DFT results

Task: estimate the HSE06 on r2SCAN geometries result for an O atom (bonded to 2 Ga and 1 Zn; 3.91 Å from the defect) at an O vacancy holding two H (charge +2; as one H on metal and a hydroxyl; the missing O was bonded to 2 In and 1 Ga; nearest metals Ga at 1.8 Å, In at 2.1 Å, In at 3.0 Å, Ga at 3.7 Å and Ga at 3.7 Å) in a-InGaZnO4 (remark: such values missed their lab check; a learned potential made the glass).
Answer: C_Q (e²qQ/h) of ¹⁷O 5.63 MHz

Task: estimate the GGA-PBEsol result for the point defect In_Si in alpha-MoSi2 (remark: not checked against measurements).
Answer: minimum principal component of the elastic dipole tensor (positive = expansive) 9.1 eV, second-largest principal component of the elastic dipole tensor (positive if the defect expands the lattice) 9.1 eV and P_1 (elastic dipole principal values ordered P_1 ≥ P_2 ≥ P_3, positive for dilatation of the crystal) 18.1 eV